Crystal	Space group	Functional	Result
PrPd6Si4	P-6m2	DFT-r2SCAN	resistivity at 300 K 33.2 μΩ cm
HgTaS2	P63/mmc	r2SCAN+rVV10	least plasma energy over polarisations 1.72 eV; share of sunlight that a flat surface absorbs 59 %; plasmonic quality −ε1/ε2 at 633 nm 0.00; reflectance at 633 nm 26 %
PbThSe	P4/nmm	anisotropic Eliashberg theory in r2SCAN	superconducting temperature by anisotropic Eliashberg theory in r2SCAN 0.0 K
IrSbSe	Pmn21	r2SCAN+rVV10	volume 20.7 Å³/atom